Q: What does r2SCAN ΔSCF on r2SCAN+rVV10 geometries give for an O atom (in a molecule with no bond to the surface; bonded to H and C; accepting an H bond from O, donating an H bond to O) of intact adsorbed MeOH on α-cristobalite SiO2(101) with 2.4 OSiMe3 and 2.4 OH per nm² (coverage 0.61 per nm²) (remark: its lab check passed, but had no case like this; one of several forms of this termination)?
A: The BE(O 1s) relative to E_vac of the surface prior to adsorption (single-line experimental calibration) is 537.82 eV, the binding energy offset of the oxygen 1s photoemission peak from the substrate's own peak is 0.55 eV, the initial-state term of ΔE_B(O 1s) relative to the substrate line is 0.17 eV and the final-state contribution to the O 1s core-level shift relative to the substrate peak is 0.38 eV.